Computed values

ZrOTe (P4/nmm) by r2SCAN with independent particles and r2SCAN's gap, at long wavelengths → Δn(ω→0) in the IPA 0.651, independent-particle refractive index in the long-wavelength limit 3.26
Li2CdS2 (P-3m1) by r²SCAN → total magnetic moment per atom 0.0 μ_B/atom
BiIn (P4/nmm) by GGA-PBEsol → product λ⟨ω²⟩ of EPC constant and mean square phonon frequency 24 meV², logarithmically averaged phonon energy ħω_log 5.9 meV
Ti2CSe (P63/mmc) by GGA-PBEsol → resistivity of a square wire of width 8 nm at 300 K 47.1 μΩ cm
LuBr3 (P63/mmc) by HSE → calculated lowest direct bandgap 3.86 eV
Li2B2C (Cm) by r2SCAN+rVV10 → total magnetic moment per atom 0.0 μ_B/atom
C16 Zr2Ni (I4/mcm) by phonons alone in r2SCAN, at 300 K → electronic mean free path ℓ at T = 300 K 2.1 nm
NiLiNaF6 (P312) by r2SCAN+U → V/N 12 Å³ per atom
NaSn2N3 (Cmc21) by r2SCAN+rVV10 → V/N 16 Å³ per atom
Ga2Ru2CeB (P4/mmm) by r²SCAN → calculated E_gap 0.0 eV
In2CaP2 (P63/mmc) by r²SCAN → average electron effective mass 0.29 m0
LiGe2N3 (Cmc21) by r2SCAN+rVV10 with independent particles and HSE06's gap, where absorption reaches 1 per μm (remark: 0.46 eV above the gap) → optical absorption edge taken at α = 1 μm⁻¹ 3.43 eV